DFT results

diamond cubic Si, substitutional Au atom adjacent to a substitutional Te atom, net spin moment: 2 μB for charge +1, 1 μB for charge 0
functional: DD-r²SCAN
remark: the spin is unsure; such values missed their lab check
lattice relaxation energy in charge state +1, starting from the relaxed structure of charge state 0: 0.16 eV
S (q = +1, from the q = 0 geometry): 11
effective vibrational energy ħΩ of the charge +1 state along the +1/0 configuration coordinate: 15 meV
lattice relaxation energy in charge state 0, starting from the relaxed structure of charge state +1: 0.15 eV
S (q = 0, from the q = +1 geometry): 11
effective vibrational energy ħΩ of the charge 0 state along the +1/0 configuration coordinate: 14 meV

4H-SiC [P63mc, hexagonal], Co in an interstitial position, net spin moment: 1 μB for charge 0, 0 μB for charge -1
functional: HISS
remark: one charge is never the lowest (negative U); such values missed their lab check
lattice relaxation energy in charge state 0, starting from the relaxed structure of charge state -1: 0.39 eV
S (q = 0, from the q = -1 geometry): 5.7
effective vibrational energy ħΩ of the charge 0 state along the 0/-1 configuration coordinate: 61 meV
lattice relaxation energy in charge state -1, starting from the relaxed structure of charge state 0: 0.37 eV
S (q = -1, from the q = 0 geometry): 5.3
effective vibrational energy ħΩ of the charge -1 state along the 0/-1 configuration coordinate: 61 meV

alpha-quartz SiO2 [P3221, trigonal], Os incorporated on the Si sublattice, net spin moment: 1 μB for charge +1, 0 μB for charge 0
functional: HISS
remark: the spin is unsure; such values missed their lab check
lattice relaxation energy in charge state +1, starting from the relaxed structure of charge state 0: 1.18 eV
S (q = +1, from the q = 0 geometry): 41
effective vibrational energy ħΩ of the charge +1 state along the +1/0 configuration coordinate: 22 meV
lattice relaxation energy in charge state 0, starting from the relaxed structure of charge state +1: 1.22 eV
S (q = 0, from the q = +1 geometry): 34
effective vibrational energy ħΩ of the charge 0 state along the +1/0 configuration coordinate: 28 meV

monoclinic HfO2, Ir in an interstitial position, net spin moment: 0 μB for charge +1, 1 μB for charge 0
functional: HSE
remark: one charge is never the lowest (negative U); from an extrapolated curve; such values missed their lab check
lattice relaxation energy in charge state 0, starting from the relaxed structure of charge state +1: 1.48 eV
S (q = 0, from the q = +1 geometry): 69

ZrHfO4 [Pc, monoclinic], Mg incorporated on the Hf sublattice, net spin moment: 1 μB for charge -1, 0 μB for charge -2
functional: HISS
remark: one charge is never the lowest (negative U); such values missed their lab check
lattice relaxation energy in charge state -1, starting from the relaxed structure of charge state -2: 1.51 eV
S (q = -1, from the q = -2 geometry): 39
effective vibrational energy ħΩ of the charge -1 state along the -1/-2 configuration coordinate: 34 meV
lattice relaxation energy in charge state -2, starting from the relaxed structure of charge state -1: 1.58 eV
S (q = -2, from the q = -1 geometry): 37
effective vibrational energy ħΩ of the charge -2 state along the -1/-2 configuration coordinate: 38 meV

beta-Ga2O3 [C2/m, monoclinic], W incorporated on the Ga sublattice, Ga site with 6 O ligands, mean bond length 2.00 Å, net spin moment 0 μB when the charge is +3 and 1 μB when it is +2
functional: HISS
remark: such values missed their lab check
lattice relaxation energy in charge state +3, starting from the relaxed structure of charge state +2: 1.22 eV
S (q = +3, from the q = +2 geometry): 28
effective vibrational energy ħΩ of the charge +3 state along the +3/+2 configuration coordinate: 38 meV
lattice relaxation energy in charge state +2, starting from the relaxed structure of charge state +3: 1.26 eV
S (q = +2, from the q = +3 geometry): 29
effective vibrational energy ħΩ of the charge +2 state along the +3/+2 configuration coordinate: 39 meV

hexagonal GaN, Co incorporated on the Ga sublattice, net spin moment: 4 μB for charge 0, 3 μB for charge -1
functional: DD-r²SCAN
remark: such values missed their lab check
lattice relaxation energy in charge state 0, starting from the relaxed structure of charge state -1: 0.52 eV
S (q = 0, from the q = -1 geometry): 7.5
effective vibrational energy ħΩ of the charge 0 state along the 0/-1 configuration coordinate: 64 meV
lattice relaxation energy in charge state -1, starting from the relaxed structure of charge state 0: 0.52 eV
S (q = -1, from the q = 0 geometry): 7.7
effective vibrational energy ħΩ of the charge -1 state along the 0/-1 configuration coordinate: 62 meV

ZnGaInO4 [P2/m, monoclinic], Li incorporated on the Zn sublattice adjacent to an In-site vacancy, cation-ordered model, 6-fold O-coordinated In site, mean neighbour distance 2.19 Å, spin moment 2 μB at charge -2 and 1 μB at charge -3
functional: HISS
remark: one charge is never the lowest (negative U); the pair isn't bound at some charges; such values missed their lab check
lattice relaxation energy in charge state -2, starting from the relaxed structure of charge state -3: 1.27 eV
S (q = -2, from the q = -3 geometry): 40
effective vibrational energy ħΩ of the charge -2 state along the -2/-3 configuration coordinate: 28 meV
lattice relaxation energy in charge state -3, starting from the relaxed structure of charge state -2: 1.38 eV
S (q = -3, from the q = -2 geometry): 38
effective vibrational energy ħΩ of the charge -3 state along the -2/-3 configuration coordinate: 33 meV

alpha-Al2O3 [R-3c], P on Al's site, net spin 0 μB at charge +2 and 1 μB at charge +1
functional: r²SCAN
remark: one charge is never the lowest (negative U); from an extrapolated curve; such values missed their lab check
lattice relaxation energy in charge state +1, starting from the relaxed structure of charge state +2: 2.80 eV
S (q = +1, from the q = +2 geometry): 56

monoclinic ZrO2 [P21/c], Co on Zr's site, net spin 4 μB at charge +1 and 5 μB at charge 0
functional: HISS
remark: the same atoms are lower as another defect; the spin is unsure; such values missed their lab check
lattice relaxation energy in charge state +1, starting from the relaxed structure of charge state 0: 1.14 eV
S (q = +1, from the q = 0 geometry): 28
effective vibrational energy ħΩ of the charge +1 state along the +1/0 configuration coordinate: 34 meV
lattice relaxation energy in charge state 0, starting from the relaxed structure of charge state +1: 1.55 eV
S (q = 0, from the q = +1 geometry): 35
effective vibrational energy ħΩ of the charge 0 state along the +1/0 configuration coordinate: 40 meV

wurtzite AlN [P63mc, hexagonal], N-on-Al antisite defect, net spin moment: 1 μB for charge -1, 2 μB for charge -2
functional: r²SCAN
remark: from an extrapolated curve; such values missed their lab check
lattice relaxation energy in charge state -2, starting from the relaxed structure of charge state -1: 3.51 eV

diamond-cubic Ge [Fd-3m], C on Ge's site next to a vacancy of Ge, net spin 2 μB at charge -2 and 1 μB at charge -3
functional: DD-r²SCAN
remark: the spin is unsure; less sure for a partly filled level; depends on the cell's size; such values missed their lab check
lattice relaxation energy in charge state -2, starting from the relaxed structure of charge state -3: 0.05 eV
S (q = -2, from the q = -3 geometry): 4.0
effective vibrational energy ħΩ of the charge -2 state along the -2/-3 configuration coordinate: 13 meV
lattice relaxation energy in charge state -3, starting from the relaxed structure of charge state -2: 0.06 eV
S (q = -3, from the q = -2 geometry): 4.4
effective vibrational energy ħΩ of the charge -3 state along the -2/-3 configuration coordinate: 14 meV